First-principles data

We ran PBE on Pb2SiC (No. 25) and found that its density of states within about 0.2 eV of the Fermi level is 0.327 states/eV per atom and its mean Fermi velocity is 8.047 10⁵ m/s.
We ran r2SCAN on PdFe (No. 166) (at the lattice parameters of NiFe) and found that its density of states within about 0.2 eV of the Fermi level is 0.481 states/eV per atom, its mean Fermi velocity is 5.952 10⁵ m/s, its spin polarisation near the Fermi level is -53.93 % and its largest spin moment on one atom is 2.798 μB. Experimentally, unstrained PdFe (CuAuI type, P4/mmm) has an ordered moment of 2.85 μB (for Fe).
We ran LDA+SOC on ordered W0.5Mo0.5N (No. 156) and found that its density of states within about 0.2 eV of the Fermi level is 0.343 states/eV per atom.
We ran revPBE on IrPdGeSi (No. 6) (biaxial ε∥ = -1.2%, (100) plane) and found that its density of states within about 0.2 eV of the Fermi level is 0.212 states/eV per atom.
We ran r²SCAN+rVV10 on TaSe2 (No. 194) and found that its density of states within about 0.2 eV of the Fermi level is 0.767 states/eV per atom.
We ran LDA on RuCo2Si6 (No. 139) and found that its density of states within about 0.2 eV of the Fermi level is 0.404 states/eV per atom.
When γ-TiAl (P4/mmm) (+2.4% biaxial strain in the (100) plane) is calculated with LDA, the density of states within about 0.2 eV of the Fermi level is 0.889 states/eV per atom, the mean Fermi velocity is 3.790 10⁵ m/s, the energy relative to the unstrained cell is 12.57 meV/atom and the mean in-plane stress, positive in tension is 5.241 GPa.
We ran PBEsol on YTaCu2Si4 (No. 99) and found that its density of states within about 0.2 eV of the Fermi level is 0.277 states/eV per atom.
When L12 LaSn3 (Pm-3m) is calculated with rSCAN (remark: doubtful), the density of states within about 0.2 eV of the Fermi level is 0.568 states/eV per atom and the mean Fermi velocity is 6.485 10⁵ m/s.
When Co3Ag3In2Bi2 (No. 25) is calculated with PBE, the density of states within about 0.2 eV of the Fermi level is 0.502 states/eV per atom, the spin polarisation near the Fermi level is -33.70 % and the largest spin moment on one atom is 1.252 μB.
We ran PBE on AuInO2 (No. 194) (remark: doubtful) and found that its density of states within about 0.2 eV of the Fermi level is 0.103 states/eV per atom.
When Pd3GaBiS2 (R-3m) (+3% biaxial strain in the (10-10) plane) is calculated with PBEsol, the density of states within about 0.2 eV of the Fermi level is 0.421 states/eV per atom.
When NiTi2 (No. 225) is calculated with PBEsol, the density of states within about 0.2 eV of the Fermi level is 1.768 states/eV per atom.
When AgNaO (No. 123) is calculated with r2SCAN (remark: doubtful), the density of states within about 0.2 eV of the Fermi level is 0.028 states/eV per atom.
When RuAlN (No. 129) is calculated with optB86b-vdW, the density of states within about 0.2 eV of the Fermi level is 0.366 states/eV per atom.
We ran rev-vdW-DF2 on GeSi2C2 (No. 160) and found that its density of states within about 0.2 eV of the Fermi level is 0.116 states/eV per atom.
We ran PBEsol on Ti3Nb2N5 (No. 166) (biaxial ε∥ = +1.6%, (10-10) plane) and found that its density of states within about 0.2 eV of the Fermi level is 0.420 states/eV per atom, its energy relative to the unstrained cell is 8.824 meV/atom and its mean in-plane stress, positive in tension is 8.802 GPa.
We ran PBE on TaCu (No. 166) and found that its density of states within about 0.2 eV of the Fermi level is 0.763 states/eV per atom.
We ran r2SCAN on a nanosheet of ReTe2 and found that its density of states within about 0.2 eV of the Fermi level is 0.581 states/eV per atom.
We ran r²SCAN+D4 on ordered In0.5Al0.5Sb (No. 38) (under +4.5% shear between [100] and [010]) and found that its density of states within about 0.2 eV of the Fermi level is 0.421 states/eV per atom.
We ran LAK on K2PdPbO4 (No. 119) (at the lattice parameters of Ag2PdPbO4) and found that its density of states within about 0.2 eV of the Fermi level is 0.279 states/eV per atom.
When CaF2-type CoSi2 (biaxial ε∥ = +1.6%, (001) plane) is calculated with PBE, the density of states within about 0.2 eV of the Fermi level is 0.345 states/eV per atom and the mean Fermi velocity is 7.343 10⁵ m/s.
When Sn7C (No. 156) is calculated with r2SCAN (remark: doubtful), the density of states within about 0.2 eV of the Fermi level is 0.280 states/eV per atom.
We ran TPSS on TiAlN2 (P-4m2) and found that its density of states within about 0.2 eV of the Fermi level is 0.557 states/eV per atom and its mean Fermi velocity is 3.108 10⁵ m/s.